reaction Ni(tmeda)Cl* → Ni(tmeda)* + Cl* on Ni(111), tmeda: tetramethylethylenediamine
functional: rev-vdW-DF2
Ni-Cl distance in the transition state (breaking bond): 2.95 Å
magnitude of the transition state's imaginary frequency (rigid slab): 65 cm-1
net Bader charge on the adsorbate in the transition state: 0.06 e
zero-point correction to the forward barrier: -0.01 eV